Computed values

1. F on O's site in amorphous In-Ga-Zn oxide (In:Ga:Zn = 2:1:3), at an O site originally bonded to In at 2.15 Å, In at 2.18 Å, In at 2.22 Å, In at 2.28 Å, Fermi level at the conduction band minimum, against ½F2 and ½O2: HSE06 (relaxed in HSE06) (remark: a learned potential made the glass; not checked against measurements; one site in one model) charged-state formation energy (q = +1) -1.38 eV
2. the gas-phase ion-pair formation e⁻ + LaCp → La⁺ + Cp⁻ + e⁻: B2GP-PLYP-D3(BJ)//ωB97X-D3(BJ) (remark: not checked against measurements; a ground state's spin is unsure; an atom's spin-orbit lowering may be too small) thermochemical reaction threshold ΔE(0 K) 8.04 eV
3. gas-phase reaction Zn(C2H5)Br → ZnBr + C2H5: ωB97M-V//PBE0-D3(BJ) (remark: not checked against measurements) ΔH_298K of reaction 283.2 kJ/mol
4. gaseous Sn(OH)(dmap), name: (1-dimethylamino-2-propoxo)(hydroxo)tin: B2GP-PLYP-D3(BJ)//ωB97X-D3(BJ) (remark: not checked against measurements; the ion is at best metastable) vertical detachment energy of the rearranged negative ion 1.06 eV